Calculated properties

compound & symmetry & case & theory & remark & result \\
\hline
monoclinic Mg$_3$HgSSe$_3$ & Pm & - & PBEsol & - & atomic volume 26 Å³ per atom \\
monoclinic Mo$_3$Te$_2$Se$_4$ & Cm & - & r2SCAN+D3(BJ) & - & atomic volume 22 Å³ per atom \\
rhombohedral In$_3$GaP$_2$Sb$_2$ & R3m & neutral antisite In on the Ga sublattice (In$_{\mathrm{Ga}}$), supercell size: 32 atoms & PBEsol & - & electronic density of states near the Fermi level (within about 0.4 eV) 0.052 states/eV per atom \\
CuPt-ordered Ga$_2$PAs & R3m & (11$\bar{2}$0) surface, thickness t = 3.9 Å & LDA & - & surface energy per unit area 0.7 J m⁻² \\
orthorhombic V$_2$MoGe$_6$ & C222 & (001) surface, thickness t = 19.7 Å & PBEsol & - & WF 4.4 eV \\
K2TeBr4I2 & I4/m & neutral K vacancy, 36-atom cell, from the pure elements & r²SCAN & - & energy of formation 4.6 eV \\
tetragonal Cs$_2$TeCl$_4$Br$_2$ & I4/mmm & - & PET-OMAD-S (machine-learned potential) & without LO-TO splitting & highest Γ-point phonon frequency 264 cm^-1 \\
TaWMo4Al2 & R-3m & neutral Al-on-Mo antisite (8-fold site), 32-atom cell & OFR2 & - & electronic density of states near the Fermi level (within about 0.4 eV) 0.881 states/eV per atom \\
triclinic Li$_3$IrO$_4$ & P$\bar{1}$ & neutral O vacancy defect (Vac$_{\mathrm{O}}$) (next to 2 Ir and 4 Li), supercell size: 32 atoms & GAM & - & cell spin magnetic moment 0.000 μB; maximum spin magnetic moment on a single atom 1.174 μB \\
tetragonal MnIr$_2$Co & I$\bar{4}$m2 & (100) surface, thickness t = 7.3 Å & r²SCAN & - & net spin moment 1.4 Bohr magnetons per atom \\
tetragonal ScPd$_5$Zn$_4$ & P4/mmm & (110) surface, thickness t = 4.5 Å & AM05 & - & electronic density of states near the Fermi level (within about 0.2 eV) 0.471 states/eV per atom \\
hexagonal UOs$_2$ & P6$_3$/mmc & (10$\bar{1}$0) surface, thickness t = 14.0 Å & PBEsol & - & WF 4.1 eV \\
triclinic TeS & P1 & - & GW (G₀W₀@r2SCAN) & - & theoretical largest E$_g$ near the Fermi energy 1.105 eV; theoretical HOMO-LUMO energy gap ΔE$_{HL}$ 1.105 eV \\
Mn2Fe3Ni2 & C2/m & (100) surface, 4.9 Å film & PBEsol & not the ground state & surface energy per unit area 3.1 J m⁻² \\
SrAgCu & I-4m2 & Mn substituting for Cu, 1 in 10 & MACE-MPA-0 (machine-learned potential) & - & ΔE$_{sub}$ 1.1 eV \\
tetragonal Co$_2$Ni$_7$PtPd$_2$ & I4mm & - & EAM (force field) & - & G$_H$ 60.98 GPa; Young's modulus (Voigt–Reuss–Hill average) 163.4 GPa; maximum zone-centre vibrational frequency of the computational cell 293.4 cm^-1; Poisson's ratio (Hill) 0.340; polycrystalline P-wave velocity 4.798 km/s; speed of sound (shear waves, polycrystal) 2.365 km/s \\